* wurtzite ZnO, oxygen divacancy (VO–VO), in its lowest form at each charge: HSE06 (remark: the pair may not be bound; not checked against measurements) lowest principal elastic dipole moment at charge 0 (positive sign: defect expands the lattice) -14.3 eV, intermediate eigenvalue of the elastic dipole tensor in charge state 0 (positive for lattice expansion) -14.0 eV, largest principal value of the elastic dipole tensor in charge state 0 (positive for lattice expansion) -12.0 eV
* gas-phase reaction BMe3 + H2O → BMe2(OH) + CH4: ωB97M-V//PBE0-D3(BJ) (remark: not checked against measurements; the barrier from the reactants' complex may be much higher) single-step enthalpy of the transition state relative to separated reactants at 298 K 88.0 kJ mol⁻¹, single-step activation free energy from separated reactants at 298 K and 1 bar 137 kJ mol⁻¹, single-step activation free energy from separated reactants at 500 K and 1 bar 168 kJ mol⁻¹, single-step activation free energy from separated reactants at 700 K and 1 bar 198 kJ mol⁻¹
* amorphous Al2O3 with 7.2 F per nm², ligand transfer F* + Si(CH3)4 → CH3* + SiF(CH3)3, which hands CH3 to a top Al atom (originally bonded to 2 O and 2 F), 1.11 nm² cell: r²SCAN+rVV10 (remark: not checked against measurements; one patch of a glass that a learned potential made; the surface is metastable, as it has a lower form) adsorption energy of the reactant in the initial state, negative when bound -0.52 eV, energy of the adsorbed product state with respect to the separated reactants -0.09 eV, ΔEr between separated reactants and separated products, surface in its lowest-lying structure found 0.21 eV
* gaseous BMe(OMe)2, name: dimethoxy(methyl)borane: PBE0-D3(BJ)//ωB97X-D3(BJ) (remark: not checked against measurements) ionisation energy (vertical) 10.15 eV, adiabatic IP 9.75 eV
* a single Pt adatom at an A step (with a square microfacet) of Pt(111): transition-state theory on RPBE with PBEsol's prefactor (remark: the same calculation in r2SCAN+rVV10 missed its lab check on barriers) step-edge diffusion hop rate per path along the lower side of the step at 25 °C 0.18 s⁻¹, step-edge diffusion hop rate per path along the lower side of the step at 100 °C 85 s⁻¹, step-edge diffusion hop rate per path along the lower side of the step at 250 °C 94000 s⁻¹, step-edge diffusion hop rate per path along the lower side of the step at 400 °C 4.5e+06 s⁻¹
* an O vacancy in a stack of amorphous HfO2 and amorphous SiO2 between TiN(001) electrodes with 1.7 more O per nm², 6.5 Å from the electrode's outer plane at interface 2 (with the amorphous SiO2), in the amorphous SiO2, at a site bonded to 2 Si, 8.6×10¹³ per cm²: LAK (remark: one site in one model) charge state at the electrode Fermi level 0.00 e
* single F_Rh defect on a site 4.5 Å under the stepped (211) surface of Rh: rev-vdW-DF2 (remark: this method missed its lab check on pure metals) substitution energy of F for Rh (F referenced to gas-phase HF minus ½ H₂, Rh to solid Rh) 3.67 eV
* HF-mediated Ge–Si bond scission in the SiGe model cluster Ge(OH)₃-SiH₃ in water, 3 further explicit waters, etchant at 1 mol/L, associative path: LC-ωPBE-D3(BJ)/SMD//B3LYP-D4 (remark: this method missed its lab check; the change with temperature is unreliable; ωB97M-V's barriers for Ge and SiGe are far above those from measured etch rates) log₁₀(k_TST/s⁻¹) per bond (80 °C, [etchant] = 1 M) -15.5